{"compound": "amorphous In-Zn oxide (In:Zn = 2:1)", "system": "In atom (bonded to 6 O; 3.82 Å from the defect) at an O vacancy (charge 0; the missing O was bonded to 2 In and 1 Zn; nearest metals In at 1.5 Å, In at 1.9 Å, Zn at 2.1 Å, Zn at 3.6 Å and In at 3.6 Å)", "method": "LAK on r2SCAN geometries", "remark": "such values missed their lab check, which had only other elements; a learned potential made the glass; includes a lasting rearrangement of the glass", "QCC C_Q for In-115 [MHz]": -264}
{"compound": "amorphous In-Ga oxide (In:Ga = 2:1)", "system": "In atom (bonded to 6 O; to 5 O without the defect; 2.73 Å from the defect) at an O vacancy holding two H (charge +2; as one H on metal and a hydroxyl; the missing O was bonded to 2 In and 2 Ga; nearest metals Ga at 1.9 Å, In at 2.2 Å, In at 2.3 Å, Ga at 3.3 Å and Ga at 3.5 Å)", "method": "LAK on r2SCAN geometries", "remark": "such values missed their lab check, which had only other elements; a learned potential made the glass; the sign means little, as η is near 1", "QCC C_Q for In-115 [MHz]": -174}
{"compound": "a-InZnO (In:Zn = 5:1)", "system": "In atom (neighbours O at 2.15, 2.17, 2.21, 2.25 and 2.30 Å; H at 1.88 Å; nearest metal In at 3.07 Å; 1.88 Å from the defect) at an O vacancy holding one H (charge +1; as H on metal; the missing O was bonded to 3 In; nearest metals In at 1.9 Å, In at 2.0 Å, In at 2.1 Å, Zn at 3.5 Å and In at 3.5 Å)", "method": "LAK on r2SCAN geometries", "remark": "such values missed their lab check, which had only other elements; a learned potential made the glass", "QCC C_Q for In-115 [MHz]": -136, "quadrupolar asymmetry parameter η_Q": 0.33}
{"compound": "amorphous phase of In-Ga-Zn-O with 10:1:1 cation stoichiometry", "system": "In atom (bonded to 5 O; 3.13 Å from the defect) at interstitial H (charge -1; as H on metal; nearest metals Zn at 1.9 Å, Ga at 2.0 Å, In at 2.1 Å, In at 3.1 Å and In at 3.1 Å)", "method": "LAK on r2SCAN geometries", "remark": "such values missed their lab check, which had only other elements; a learned potential made the glass; usually not the lowest form at this charge", "QCC C_Q for In-115 [MHz]": -363}